First-principles data

crystal & case & functional & remark & ¹¹⁵In nuclear quadrupole coupling constant (C_Q) [MHz] \\
\hline
InGaZnO$_{4}$ (amorphous, quench rate = 270 K/ps) & In atom (bonded to 6 O; 3.06 Å from the defect) at interstitial H (charge -1; as H on metal; nearest metals Zn at 1.6 Å, In at 1.9 Å, Zn at 2.9 Å, In at 3.1 Å and Ga at 3.2 Å) & LAK on r²SCAN geometries & such values missed their lab check, which had only other elements; a learned potential made the glass; usually not the lowest form at this charge & -140 \\